Task: estimate the rev-vdW-DF2 result for an adlayer of MeCp on Al-terminated D023-ZrAl3(110) (2.45 nm² cell).
Answer: work function (0.4 per nm²) 4.04 eV, mean Bader charge per adsorbate (0.4 per nm²) -0.80 e, work function (0.8 per nm²) 3.96 eV, mean Bader charge per adsorbate (0.8 per nm²) -0.81 e, work function (1.2 per nm²) 3.83 eV and mean Bader charge per adsorbate (1.2 per nm²) -0.80 e

Task: estimate the RPBE//r2SCAN+rVV10 result for initially bare Au(100), after adsorbing 5.9 H per nm² (1.34 nm² cell) (remark: r2SCAN+rVV10 missed its lab check on level shifts).
Answer: work function 4.91 eV and change in work function from the unmodified surface 0.06 eV

Task: estimate the r2SCAN meta-GGA result for a suspended 1.32 nm diameter [001]-oriented nanowire of zirconium disilicide [Cmcm, #63] (30 atoms per repeat, as Zr10Si20) (remark: this method missed its lab check on elements' work functions).
Answer: work function 3.68 eV

Q: What does r2SCAN meta-GGA give for a free-standing 2 nm diameter [110] nanowire of MoSi2 [I4/mmm] (106 atoms per repeat, as Mo36Si70) (remark: this method missed its lab check on elements' work functions; magnetic here, unlike the bulk, perhaps spuriously)?
A: The work function is 4.36 eV.

Q: What does r2SCAN+rVV10 give for one Cs atom on free-standing graphene with a divacancy whose 4 rim atoms are replaced by N and O in turn (where it lands, in a periodic sheet of 70 atoms)?
A: The work function (on the atom's side) is 2.77 eV.

Task: estimate the PBEsol on rescaled r2SCAN geometries result for a free-standing 2 nm thick (0001) film of Cu2Al3 [P-3m1] (20 atomic layers, both faces Al-terminated and cut 0.95 Å above the next Cu layer) (remark: this method missed its lab check on elements' work functions; run without spin, though it may be magnetic).
Answer: work function 4.30 eV

Q: What does rev-vdW-DF2 give for Cl* adlayer on Al/Cu-terminated θ-CuAl₂(101) (1.41 nm² cell) (remark: the surface itself rearranges; at best metastable in rev-vdW-DF2; lies above a mixture of thinner and denser layers in rev-vdW-DF2; may be far too high, as forms that rebuild the surface were set aside)?
A: The work function (10.7 per nm²) is 5.54 eV and the mean Bader charge per adsorbate (10.7 per nm²) is -0.74 e.

Task: estimate the RPBE//r2SCAN+rVV10 result for initially bare Ag(100), after adsorbing 18.1 F per nm² (1.33 nm² cell) (remark: a rebuilt layer, which a real surface needn't reach; r2SCAN+rVV10 missed its lab check on level shifts).
Answer: work function 5.94 eV and change in work function from the unmodified surface 1.89 eV